When CeRh₂Si [No. 63] is calculated with r2SCAN meta-GGA, the real part of the dielectric function at 633 nm is 4.9 and the ε″(633 nm) is 23.

When La₃MgAg₂ [No. 123] is calculated with r2SCAN meta-GGA, the real part of the dielectric function at 633 nm is -5.0 and the ε″(633 nm) is 14.

When Pt₇Ga₃ [No. 12] is calculated with r2SCAN meta-GGA, the real part of the dielectric function at 633 nm is 1.9 and the ε″(633 nm) is 25.

We ran r2SCAN meta-GGA on La₃Pt₂Au₃ [No. 63] and found that its real part of the dielectric function at 633 nm is 0.81 and its ε″(633 nm) is 12.